First-principles data

## MoWO<sub>5</sub> [#107], under an applied pressure of 20 GPa
rev-vdW-DF2 results
DOS within ~0.2 eV of E<sub>F</sub>: 0.479 states/eV per atom

## NbW [#221]
DFT-LDA results
DOS within ~0.2 eV of E<sub>F</sub>: 0.530 states/eV per atom
mean Fermi velocity ⟨v<sub>F</sub>⟩: 8.951 10⁵ m/s
G<sub>H</sub>: 92.22 GPa
polycrystalline Young's modulus (Hill): 247.9 GPa
energy relative to the Cmmm phase: 0.44 meV atom⁻¹

## Hf<sub>2</sub>TiIrSi<sub>4</sub> [#6], -2.25% uniaxial deformation along [010], cell otherwise fixed
r2SCAN meta-GGA results
DOS within ~0.2 eV of E<sub>F</sub>: 0.382 states/eV per atom
elastic strain energy: 7.239 meV atom⁻¹
uniaxial stress (tension positive): -6.650 GPa

## HfVSe<sub>2</sub>Te<sub>2</sub>, two-dimensional structure, constrained to the HfTaSe<sub>2</sub>Te<sub>2</sub> lattice
DFT (PBEsol) results
DOS within ~0.2 eV of E<sub>F</sub>: 0.512 states/eV per atom
spin polarization near E<sub>F</sub>: 67.85 %
largest single-site spin moment (m<sub>max</sub>): 1.377 μB

## fcc Cu
r2SCAN meta-GGA results
DOS within ~0.2 eV of E<sub>F</sub>: 0.290 states/eV per atom
mean Fermi velocity ⟨v<sub>F</sub>⟩: 11.41 10⁵ m/s

## Cu2NiAl [Fm-3m], at 6 GPa
DFT (PBEsol) results
DOS within ~0.2 eV of E<sub>F</sub>: 0.391 states/eV per atom
mean Fermi velocity ⟨v<sub>F</sub>⟩: 8.227 10⁵ m/s

## PdCdSi [#69], under an applied pressure of 3 GPa
DFT (PBEsol) results
DOS within ~0.2 eV of E<sub>F</sub>: 0.326 states/eV per atom

## Ge2PbC3 [P3m1], -1.5% uniaxial strain along [0001]
DFT (PBEsol) results
DOS within ~0.2 eV of E<sub>F</sub>: 0.147 states/eV per atom
elastic strain energy: 2.865 meV atom⁻¹
uniaxial stress (tension positive): -3.999 GPa

## CuPt-ordered Ga2AsSb [R3m], -0.75% biaxial strain in the (0001) plane
r2SCAN+D3(BJ) results
DOS within ~0.2 eV of E<sub>F</sub>: 0.010 states/eV per atom

## NbW<sub>2</sub>Mo<sub>2</sub> [#42], +1.5% biaxial strain parallel to (001), zero out-of-plane strain
rSCAN results
DOS within ~0.2 eV of E<sub>F</sub>: 0.455 states/eV per atom

## Hg<sub>2</sub>PCl [#160]
r2SCAN meta-GGA results
DOS within ~0.2 eV of E<sub>F</sub>: 0.138 states/eV per atom

## NbN [P63mc]
DFT (PBEsol) results
DOS within ~0.2 eV of E<sub>F</sub>: 0.289 states/eV per atom
mean Fermi velocity ⟨v<sub>F</sub>⟩: 3.200 10⁵ m/s

## Hf<sub>2</sub>Ni<sub>2</sub>GeSi<sub>3</sub> [#6]
DFT-LDA results
DOS within ~0.2 eV of E<sub>F</sub>: 0.470 states/eV per atom

## TaGe [#194]
DFT (PBEsol) results
DOS within ~0.2 eV of E<sub>F</sub>: 0.802 states/eV per atom
mean Fermi velocity ⟨v<sub>F</sub>⟩: 4.248 10⁵ m/s

## TaNbC<sub>2</sub> [#166]
DFT (PBE) results
DOS within ~0.2 eV of E<sub>F</sub>: 0.322 states/eV per atom
mean Fermi velocity ⟨v<sub>F</sub>⟩: 7.694 10⁵ m/s

## Zr<sub>4</sub>Al<sub>3</sub> [#191], ε<sub>biax</sub> = -1.2% in the (0001) plane
DFT (PBE) results
DOS within ~0.2 eV of E<sub>F</sub>: 0.537 states/eV per atom
elastic strain energy: 4.570 meV atom⁻¹
average in-plane stress (tensile positive): -2.862 GPa